Simulation summary

Crystal & Case & Theory & Remark & κ$_{L}$ (300 K, defect mass perturbation only) [W/(m·K)] \\
\hline
4H-SiC & Na dopant on a C site, 4H, Na on the C(h) site, off-center (interstitial–vacancy-like), q = +2, 1 unpaired electron, 1×10²⁰ cm⁻³, no free-carrier scattering, direction-averaged & r2SCAN + T-matrix and Boltzmann transport & this method missed its lab check on dopants that give free carriers; leaves out scattering by the defect's spin or reorientation; may not be converged in the phonon mesh & 397 \\